Simulation summary

formula & space group & case & functional & E$_f$ [eV atom⁻¹] \\
\hline
RbReO$_2$Cl$_4$ & No. 1 & no spin & r²SCAN+rVV10 & -1.45 \\